Calculations on NaS [Pm-3m] (6 GPa) with SCAN (remark: doubtful: it includes the strain energy of another functional's geometry) yield an enthalpy relative to the P63/mmc structure of 327.7 meV/atom.
With PET-MAD-S 1.6 (machine-learned potential), we obtain for HfN [P-6m2] (5 GPa) an enthalpy relative to the P63/mmc structure of 361.4 meV/atom.
With GGA-PBE, we obtain for zinc-blende GaN [F-43m] (at 10 GPa) (remark: doubtful: it includes the strain energy of another functional's geometry) an enthalpy relative to the P63/mmc structure of -218.3 meV/atom.